Crystal	Symmetry	System	Theory	Theoretical bandgap [eV]	measured
delta-MoN	P63mc	+1.5% [0001] uniaxial strain	MS2	0.00	unstrained MoN (hexagonal, ordered, P63mc): band gap 0 eV (a metal, no gap)